Calculated properties

According to r²SCAN, Li4BaPd2 [P42/mnm] has a magnetic moment per atom of 0.0 μ_B/atom.
At the HSE06 level, Sr2Ti3O8 [C2/m] (remark: without LO-TO splitting) shows a highest Γ-point phonon frequency of 707 cm-1.
According to r²SCAN, Mn2 S4 Tl1 [#10] has an elastic shear modulus of 17 GPa and a Young's modulus E of 45 GPa.
At the a fit to the RPA's screening (on r2SCAN's bands) level, Cd4TeS3 [I-42m] shows a range-separation parameter of the model dielectric function of 1.20 Å⁻¹.
At the harmonic phonons in HSE06 (as a correction to r2SCAN's) level, La2Zr2O7 [Fd-3m] shows a one-dimensional root-mean-square displacement of oxygen at 298 K (HSE06) of 0.082 Å and a HSE06 oxygen phonon band center of 393 cm-1.
According to r²SCAN, AcHg2O [P21/m] has a bulk elastic modulus of 53 GPa.
At the r2SCAN+U level, Al1 Ce2 O6 V1 [#14] (remark: the magnetic order is undecided) shows a magnetic moment per atom of 0.4 μ_B/atom.
According to r²SCAN, La1 Pd1 Si2 Zn1 [#119] has a ρ of 6.69 g/cm3, a formation energy with respect to competing phases of -44 meV/atom, a cohesive energy Ec of 4.56 eV atom⁻¹ and a DOS(EF) of 0.24 per eV per atom.